First-principles data

We ran BEEF-vdW + harmonic transition-state theory on rescaled rev-vdW-DF2 geometries and vibrations on outward diffusion of O at the Al-terminated θ-CuAl2(001) surface (1.4 O atoms/nm², from its most stable site up to 2.15 Å deep to that on the surface) (remark: not checked against measurements) and found that its base-10 logarithm of the rate constant in s⁻¹ at 200 °C is 3.8, its base-10 logarithm of the rate constant in s⁻¹ at 300 °C is 5.4 and its base-10 logarithm of the rate constant in s⁻¹ at 400 °C is 6.6.
We ran transition-state theory on ωB97M-V//PBE0-D3(BJ) with Lindemann falloff on the gas-phase reaction Al(N(CH3)2)2F → AlH(N(CH3)2)F + CH3NCH2 (remark: this method missed its lab check on main-group rates) and found that its log10 k (s⁻¹) at 300 °C in 100 Pa N2 is -2.5.
We ran rev-vdW-DF2 + harmonic transition-state theory on near-surface diffusion of atomic N into the Cu(100) slab (θ_N = 1.7 atoms/nm², lowest surface minimum → lowest subsurface minimum ≤ 2.15 Å deep) and found that its base-10 logarithm of the rate constant in s⁻¹ at 200 °C is -6.4, its base-10 logarithm of the rate constant in s⁻¹ at 300 °C is -3.0 and its base-10 logarithm of the rate constant in s⁻¹ at 400 °C is -0.6.
When the gas-phase reaction AlH(CH3)2 → Al(CH2)(CH3) + H2 is calculated with transition-state theory on r2SCAN-D4//PBE0-D3(BJ) with Lindemann falloff (remark: the same calculation in ωB97M-V missed its lab check on main-group rates), the log10 k (s⁻¹) at 300 °C in 100 Pa N2 is -12.0.
When the reaction Al-O + H2O → Al-OH + H-O of one molecule with one Al-O bond in non-crystalline Zr2Al2O7 (at a representative 1.81 Å Al–O bond, with the attacked Al coordinated by 5 O, and the leaving O by 1 Al and 2 Zr at 112° and 133° to that bond) is calculated with transition-state theory on r2SCAN+rVV10 (remark: not checked against measurements; a learned potential made the glass; other bonds change too; may be several orders of magnitude too high; the search is unsure in glasses with a metal; includes the molecule's move from another atom, where it may react more easily; rough, as the saddle's unstable mode wasn't resolved; the attacked bond doesn't fully break; a higher saddle may lie on the way; no tunnelling or back reaction), the common logarithm of the rate constant in s⁻¹ at T = 25 °C, given a molecule neighboring the bond is 6.3.
When H migration toward the interior of CoSi at its Co/Si-terminated (100) facet (H coverage 1.3 atoms/nm², from the most stable surface site to the most stable subsurface site up to 2.15 Å deep, tunneling neglected) is calculated with BEEF-vdW + harmonic transition-state theory on rescaled rev-vdW-DF2 geometries and vibrations (remark: not checked against measurements), the base-10 logarithm of the rate constant in s⁻¹ at 200 °C is 1.5, the base-10 logarithm of the rate constant in s⁻¹ at 300 °C is 3.6 and the base-10 logarithm of the rate constant in s⁻¹ at 400 °C is 5.0.
We ran transition-state theory on CCSD(T)//PBE0-D3(BJ) with Lindemann falloff on the gas-phase reaction Al(CH2CHCH2)I2 → Al(CH2CHCH)I + HI (remark: the same calculation in ωB97M-V missed its lab check on main-group rates; the saddle lies below the separated products) and found that its log10 k (s⁻¹) at 300 °C in 100 Pa N2 is -6.8.
We ran transition-state theory on r2SCAN+rVV10 on the reaction Si-H + HF → Si-F + H2 of one molecule with one Si-H bond in amorphous hydrogenated silicon carbide (a-SiC:H) containing 42 at.% hydrogen (Si40C44H60 model) (attack at Si with bonds of 1.49 Å to H and 1.86, 1.90 and 1.92 Å to C, leaving H attached to 1 Si, at one 1.49 Å bond selected for a low-energy TS) (remark: not checked against measurements; the glass is a bond-switching model; may be several orders of magnitude too high; no tunnelling or back reaction) and found that its common logarithm of the rate constant in s⁻¹ at T = 25 °C, given a molecule neighboring the bond is -6.6 and its reaction rate per bond at 25 °C in equilibrium with a gas reservoir at 1 bar (log10 of the value in s⁻¹) is -6.8.
We ran transition-state theory on r2SCAN+rVV10 on the reaction Hf-O + H2 → Hf-H + H-O of one molecule with one Hf-O bond in non-crystalline HfSiO4 (for one 2.1 Å Hf–O bond chosen for its low-energy transition state, attacked Hf coordinated by 5 O, leaving O by 3 Hf, Hf–O–Hf angles 97° and 108° to that bond) (remark: not checked against measurements; a learned potential made the glass; the search is unsure in glasses with a metal; rough, as the saddle's unstable mode wasn't resolved; the attacked bond doesn't fully break; no tunnelling or back reaction) and found that its common logarithm of the rate constant in s⁻¹ at T = 400 °C, given a molecule neighboring the bond is 4.4, its reaction rate per bond at 400 °C in equilibrium with a gas reservoir at 1 bar (log10 of the value in s⁻¹) is -1.3, its common logarithm of the rate constant in s⁻¹ at T = 900 °C, given a molecule neighboring the bond is 7.4 and its reaction rate per bond at 900 °C in equilibrium with a gas reservoir at 1 bar (log10 of the value in s⁻¹) is 2.0.
When the gas-phase reaction Al(dmap)(CH3)2 → Al(CH3N(CH3)CHCH(CH3)O)(CH3) + CH4 (dmap: 1-dimethylamino-2-propoxide) is calculated with transition-state theory on PBE0-D3(BJ) with Lindemann falloff (remark: the same calculation in ωB97M-V missed its lab check on main-group rates), the log10 k (s⁻¹) at 300 °C in 100 Pa N2 is -9.9.
When O diffusion toward the bulk at the Al-terminated Al3Ta(110) surface (θ_O = 10.0 nm⁻² (7 atoms/cell), least-bound atom, IS: lowest subsurface minimum at depth ≤ 2.15 Å, FS: lowest minimum at depth 2.15–5 Å, rest of the adlayer still adsorbed) is calculated with BEEF-vdW + harmonic transition-state theory on rescaled rev-vdW-DF2 geometries and vibrations (remark: not checked against measurements; metastable, as a structure with another adatom moved lies over 1 eV lower), the base-10 logarithm of the rate constant in s⁻¹ at 200 °C is -9.1, the base-10 logarithm of the rate constant in s⁻¹ at 300 °C is -5.3 and the base-10 logarithm of the rate constant in s⁻¹ at 400 °C is -2.6.
When the reaction Y-O + H2O → Y-OH + H-O of one molecule with one Y-O bond in non-crystalline Y2Si2O7 (one representative bond of length 2.31 Å between the attacked Y (bound to 7 O) and the departing O (bound to 1 Si and 2 Y, at 87° and 127° to the bond)) is calculated with transition-state theory on r2SCAN+rVV10 (remark: not checked against measurements; a learned potential made the glass; other bonds change too; the search is unsure in glasses with a metal; the highest of 2 saddles; the H passes by way of another atom; includes the molecule's move from another atom, where it may react more easily; rough, as the saddle's unstable mode wasn't resolved; the attacked bond doesn't fully break; no tunnelling or back reaction), the common logarithm of the rate constant in s⁻¹ at T = 400 °C, given a molecule neighboring the bond is 7.5 and the common logarithm of the rate constant in s⁻¹ at T = 900 °C, given a molecule neighboring the bond is 9.9.
When N diffusion from a deeper to a shallower site at Al/Ir-terminated IrAl(110) (nitrogen at 2.0 atoms per nm², moving from its lowest energy minimum at depths of 2.15 to 4.3 Å to its lowest at depths up to 2.15 Å) is calculated with RPBE + harmonic transition-state theory on rescaled rev-vdW-DF2 geometries and vibrations (remark: not checked against measurements; a whole plane shifted sideways, so it may depend on the slab's size), the base-10 logarithm of the rate constant in s⁻¹ at 200 °C is 9.5, the base-10 logarithm of the rate constant in s⁻¹ at 300 °C is 10.2 and the base-10 logarithm of the rate constant in s⁻¹ at 400 °C is 10.6.
When the reaction Si-H + NH3 → Si-NH2 + H2 of one molecule with one Si-H bond in hydrogenated amorphous silicon carbonitride (SiCN:H) with 39% H (modelled as Si36N22C28H54) (at one 1.49 Å bond picked as typical, with the attacked Si bonded to 2 H and 2 C, and the leaving H to 1 Si) is calculated with transition-state theory on r2SCAN+rVV10 (remark: not checked against measurements; the glass is a bond-switching model; may be several orders of magnitude too high; no tunnelling or back reaction), the common logarithm of the rate constant in s⁻¹ at T = 25 °C, given a molecule neighboring the bond is -22.2.
When outward hopping of C at the Si termination of PtSi(011) (axes b < a < c, 1.3 C atoms/nm², from its most stable site 2.37 to 4.73 Å deep to that up to 2.37 Å deep) is calculated with RPBE + harmonic transition-state theory on rescaled rev-vdW-DF2 geometries and vibrations (remark: not checked against measurements), the base-10 logarithm of the rate constant in s⁻¹ at 200 °C is 6.6, the base-10 logarithm of the rate constant in s⁻¹ at 300 °C is 7.8 and the base-10 logarithm of the rate constant in s⁻¹ at 400 °C is 8.6.
When the reaction Si-O + H2O → Si-OH + H-O of one molecule with one Si-O bond in amorphous La2Si2O7 (at one 1.64 Å bond picked as typical, with the attacked Si bonded to 4 O, and the leaving O to 1 Si and 2 La at angles of 95° and 118° to the bond) is calculated with transition-state theory on r2SCAN+rVV10 (remark: not checked against measurements; a learned potential made the glass; other bonds change too; may be several orders of magnitude too high; the search is unsure in glasses with a metal; the highest of 3 saddles; includes the molecule's move from another atom, where it may react more easily; rough, as the saddle's unstable mode wasn't resolved; a higher saddle may lie on the way; no tunnelling or back reaction), the common logarithm of the rate constant in s⁻¹ at T = 25 °C, given a molecule neighboring the bond is -11.7.